crystal	symmetry	theory	theoretical least direct gap [eV]
vacancy-ordered double perovskite Cs2SnI6	-	DFT-HSE06	0.96
LiGeBr3	Pna2_1	DFT-HSE06	4.20